First-principles data

PBEsol predicts that an ordered substitutional alloy with O occupying 1/16 of the Si sites in silicon (Si) [No. 227] (neutral Imm2 Si₁₅O cell, (111)[112̄] shear, other stress components relaxed) (remark: the cell distorts with no load, and only one orientation of that was followed) has a true shear stress τ at γ = 21% of 5.33 GPa, a true shear stress τ at γ = 24.5% of 5.44 GPa and a true shear stress τ at γ = 28% of 5.44 GPa. RPBE predicts that aluminum nitride (AlN) [No. 186] (wurtzite phase, under pure shear stress on the (101̄1) plane in the [1̄21̄0] direction) has a true shear stress τ at γ = 21% of 19.7 GPa, a true shear stress τ at γ = 24.5% of 20.9 GPa and a true shear stress τ at γ = 28% of 20.2 GPa. PBEsol predicts that tantalum (Ta) [No. 229] (pure shear stress on the (110) plane in the [001] direction) (remark: past the first instability in r2SCAN) has a true shear stress τ at γ = 35.9% of 17.3 GPa, a true shear stress τ at γ = 36.8% of 16.2 GPa and a true shear stress τ at γ = 38.5% of 15.6 GPa. r2SCAN predicts that an ordered substitutional alloy with Al occupying 1/4 of the Ga sites in gallium arsenide (GaAs) [No. 216] (Ga₃AlAs₄ (P4̄3m), uncharged cell, pure shear stress on (111) along [112̄], other stresses zero) has a true shear stress τ at γ = 42% of 6.39 GPa, a true shear stress τ at γ = 45.5% of 6.28 GPa and a true shear stress τ at γ = 49% of 5.81 GPa.